Q: What does B3LYP-D4/C-PCM give for the Sc<sub>2</sub>O<sub>3</sub> cluster model Sc(OH)F(H<sub>2</sub>O)-OSc(OH)<sub>2</sub>(H<sub>2</sub>O) in the intermediate state of its Sc–O bond-breaking reaction with HCl in water (3 further explicit waters, etchant at 1 mol/L, its parts already together, a path on which the metal first binds the new group; at this point: with the bond whole and a new group other than water on the metal)?
A: The interatomic distance r(Sc-O) for the bond to the departing group is 2.105 Å, the Sc-Cl bond length (entering group) is 2.527 Å and the angle of the new bond relative to the bond to the leaving group is 168 degrees.

Q: What does ωB97X-D3(BJ) give for the transition state of the gas-phase protolysis Sc(acac)3 + HI → Sc(acac)2I + Hacac (singlet path, step 1 of 2; Hacac: acetylacetone (enol), acac: acetylacetonate)?
A: The interatomic distance R(Sc-O) for the bond cleaved during the reaction is 2.09 Å, the scandium-oxygen bond order from Mayer analysis for the bond that the reaction breaks is 0.71, the interatomic distance R(H-I) for the bond cleaved during the reaction is 1.81 Å, the hydrogen-iodine bond order from Mayer analysis for the bond that the reaction breaks is 0.72, the separation of the scandium and iodine atoms between which the reaction forms a bond is 4.47 Å and the bond order (Mayer) of the Sc–I bond formed on going from reactants to products is 0.00.